DFT results

harmonic transition-state theory on rev-vdW-DF2 gives Rh(111): cyclo[C(C)CHCHCHCH]* → cyclo[C(C)CCHCHCH]* + H* (remark: this method missed its lab check on barriers) a log10 of the forward rate constant in s⁻¹ at 200 °C of 3.0, a log10 of the forward rate constant in s⁻¹ at 300 °C of 4.9, a log10 of the forward rate constant in s⁻¹ at 400 °C of 6.2 and a base-10 logarithm of the per-site reverse rate constant in s⁻¹ at 300 °C and unit coverages of 8.6.
ωB97M-V/SMD//B3LYP-D4 predicts that the hydrolytic cleavage of the Si-Si bond of Si(OH)$_3$-SiH$_3$ in liquid water (cluster model for Si) (1 further explicit water, in pure water, associative path) (remark: this method missed its lab check) has a reactant complex (RC) electronic energy relative to infinitely separated reactants of -33.0 kJ mol⁻¹, an electronic energy of TS1 (Si–O bond formation) relative to the isolated reactants of 20.6 kJ mol⁻¹, an electronic energy of formation of the first intermediate (adduct) from the isolated reactants of 18.4 kJ mol⁻¹, an electronic energy of the second transition state relative to the separated reactants (Si-Si breaks and H transfer) of 77.6 kJ/mol, a ΔE$_{el}$(separated reactants → IM2, bond broken and new group on the central atom) of 60.6 kJ mol⁻¹ and a TS3 electronic energy relative to the sum of the isolated reactant energies (2-fold H transfer) of 76.3 kJ mol⁻¹.
HSE06 on r2SCAN geometries predicts that an O atom (bonded to 1 In, 1 Ga and 2 Zn; 2.96 Å from the defect) at an O vacancy (charge 0; the missing O was bonded to 1 In and 3 Zn; nearest metals Zn at 1.5 Å, Zn at 1.6 Å, In at 2.0 Å, Zn at 3.1 Å and Ga at 3.6 Å) in amorphous In-Ga-Zn oxide (In:Ga:Zn = 2:1:2) (remark: such values missed their lab check; a learned potential made the glass) has a ¹⁷O quadrupolar coupling constant C_Q of -2.34 MHz.
transition-state theory on HSE06-D3(BJ)//r2SCAN+rVV10 gives the reaction MoCl5 → MoCl4* + Cl* (with one of the surface's O pulled off it and onto the Mo) on a-TiO$_2$ (4.1 OH/nm²) (surface cell area 1.46 nm², p = 10 Pa) (remark: r2SCAN+rVV10 missed its lab check on sticking probabilities; a higher saddle may lie on the way; includes a surface proton's move; one patch of a glass that a learned potential made; other bonds change too) an activation energy for reaction out of the adsorbed state from the Arrhenius equation at 250 °C of 0.06 eV, a log k (base 10, k in s⁻¹) for the surface reaction from the adsorbed state at 250 °C of 12.1 and a log10 of the one-way (forward) rate per site in s⁻¹ at 250 °C, with no reverse reaction of 4.1.
rev-vdW-DF2 gives the reaction MoHCp2* → MoCp2* + H* on Mo/Si-terminated tetragonal MoSi2(110) (remark: this method missed its lab check) an E$_a$ from the adsorbed reactant of 0.57 eV.
r2SCAN+rVV10 gives the Pt(111)/wz-Al$_{0.67}$Sc$_{0.33}$N(0001)/Pt(111) heterostructure under short-circuit conditions (8 cation planes thick, ordered alloy with zigzag chains of the rarer cation, at -1% biaxial strain, fcc Pt strained to fit the film, abrupt single-domain model, planes counted from the interface that the polarization points away from) (remark: not checked against measurements) a LDOS at E$_F$ (cation plane 1) of 0.019 per eV per cation, a LDOS at E$_F$ (cation plane 2) of 0.0024 per eV per cation, a LDOS at E$_F$ (cation plane 3) of 0.00030 per eV per cation, a LDOS at E$_F$ (cation plane 4) of 6.6e-05 per eV per cation, a LDOS at E$_F$ (cation plane 5) of 0.00025 per eV per cation and a LDOS at E$_F$ (cation plane 6) of 0.00059 per eV per cation.
harmonic transition-state theory on r2SCAN+rVV10//rev-vdW-DF2 predicts that the transfer of one N(CH$_3$)$_2$ ligand from adsorbed Al(N(CH$_3$)$_2$)2Cl to the Al/Sc-terminated Al$_3$Sc(111) surface to leave adsorbed Al(N(CH$_3$)$_2$)Cl (remark: the same calculation in rev-vdW-DF2 missed its lab check on barriers) has a log10 of the forward rate constant in s⁻¹ at 200 °C of 6.2, a log10 of the forward rate constant in s⁻¹ at 300 °C of 7.4, a log10 of the forward rate constant in s⁻¹ at 400 °C of 8.3, a base-10 logarithm of the per-site reverse rate constant in s⁻¹ at 300 °C and unit coverages of 7.6 and a log10 of the reaction probability per gas-surface collision at 300 °C of 0.0.
r2SCAN + SOC predicts that CaPtGe [Pnma] (r2SCAN structure, axes b < a < c) has an average Fermi velocity of 5.52 ×10⁵ m/s.